{"formula": "hydrogenated amorphous carbon (a-C:H) with 36% H (modelled as C96H54)", "case": "reaction C=C + HCl → C(Cl)-CH of one molecule with one C=C bond, at one 1.37 Å bond picked for a low product, with the attacked C bonded to 1 H and 2 C, and the double bond's other C to 3 C at angles of 108° and 127° to the bond", "xc": "PBE0-D3(BJ) on r2SCAN+rVV10 geometries", "remark": "the glass is a bond-switching model; the molecule is no longer intact at the start", "calculated gap of the cell at Γ (with the molecule beside it, before it reacts) [eV]": 2.37}
{"formula": "amorphous-phase Nb2O5", "case": "reaction Nb-O + HBr → Nb-Br + H-O of one molecule with one Nb-O bond, for one representative 1.91 Å Nb–O bond, attacked Nb coordinated by 5 O, leaving O by 2 Nb, Nb–O–Nb angle 151°", "xc": "PBE0-D3(BJ) on r2SCAN+rVV10 geometries", "remark": "a learned potential made the glass; the molecule splits at another bond first; the attacked bond doesn't fully break", "calculated gap of the cell at Γ (in the product) [eV]": 4.84}